rhombohedral LiZrTiTaC2S2 in R-3m, no. 166, (0001)-oriented surface; the study of adsorption in HSE06 (starting from r2SCAN's structures); E_ads(H) from HSE06 0.81 eV
trigonal HfGe2N4 in P-3m1, no. 164, (0001)-oriented surface, slab: large; the study of adsorption in HSE06 (starting from r2SCAN's structures) (remark: at this coverage); E_ads(H) from HSE06 0.58 eV
CuInS2 in Cm, (010) surface; the study of adsorption in HSE06 (starting from r2SCAN's structures) (remark: at this coverage); E_ads(H) from HSE06 0.35 eV
β′-MoO3, (001)-oriented surface; the study of adsorption in HSE06 (starting from r2SCAN's structures); E_ads(H) from HSE06 -0.75 eV
B2 RhGa, (110)-oriented surface; the study of adsorption in HSE06 (starting from r2SCAN's structures); E_ads(H) from HSE06 -0.31 eV
PdSn2 in Cmce, (110) surface; the study of adsorption in HSE06 (starting from r2SCAN's structures); E_ads(H) from HSE06 0.29 eV; CO adsorption energy (HSE06) -0.70 eV; HSE06-calculated ΔE_H* − ΔE_CO* 0.99 eV
tetragonal HfSiAs in P4/nmm, no. 129, (001)-oriented surface; the study of adsorption in HSE06 (starting from r2SCAN's structures); E_ads(H) from HSE06 -0.45 eV; OH adsorption energy (HSE06) 0.23 eV; HSE06-calculated ΔE_H* − ΔE_OH* -0.68 eV
Ti2ON in P-62m, (10-12) surface; the study of adsorption in HSE06 (starting from r2SCAN's structures); E_ads(H) from HSE06 -0.83 eV
Hf3Pt2C2 in R-3m, (0001) surface; the study of adsorption in HSE06 (starting from r2SCAN's structures); E_ads(H) from HSE06 -0.37 eV
irarsite (IrAsS) in P2_13, no. 198, (100)-oriented surface; the study of adsorption in HSE06 (starting from r2SCAN's structures); E_ads(H) from HSE06 -0.59 eV
triclinic MgMo9Zn7Al18Ge in P1, no. 1, (100)-oriented surface; the study of adsorption in HSE06 (starting from r2SCAN's structures) (remark: on one of two sides that nearly tie); E_ads(H) from HSE06 -0.58 eV; hydrogen adsorption energy minus nitrogen adsorption energy with the HSE06 hybrid functional 0.79 eV
trigonal Hf2AuB3 in P-3m1, no. 164, (0001)-oriented surface; the study of adsorption in HSE06 (starting from r2SCAN's structures); E_ads(H) from HSE06 0.11 eV; CO adsorption energy (HSE06) -0.42 eV; HSE06-calculated ΔE_H* − ΔE_CO* 0.52 eV